Calculated properties

At the DFT (PBEsol) level, the hcp-Ru Σ7 (0001) twist GB with Mn at the boundary (areal solute density 0.75 atoms/nm²) (remark: the same calculation in r2SCAN missed its lab check) shows a segregation energy at the most stable site, relative to the most stable site in bulk Ru (negative = bound) of -0.08 eV.
According to r2SCAN+rVV10, O diffusion along the coincidence interface of Ru(0001) with two sheets of graphene (surface cell ratio 13:16, relative rotation 13.9°, residual graphene strain -1% / -1%) (remark: the same calculation in r2SCAN missed its lab check; an idealized interface) has a segregation energy from the energetically most favorable site in bulk ruthenium (negative if exothermic) of -2.90 eV.